Simulation summary

With r2SCAN+rVV10, we obtain for a perovskite SrHfO3 supercell of 8 formula units with 1 Hf replaced by In and another 1 by Nb (lowest-energy arrangement identified, zero stress, space group P-1) (remark: not checked against measurements) a mean bond length of Sr of 2.684 Å, a shortest bond of Sr of 2.471 Å, an effective coordination number of Sr of 8.2, a largest displacement of Sr from its ideal site of 0.22 Å, a mean bond length of Hf of 2.076 Å and a shortest bond of Hf of 2.040 Å.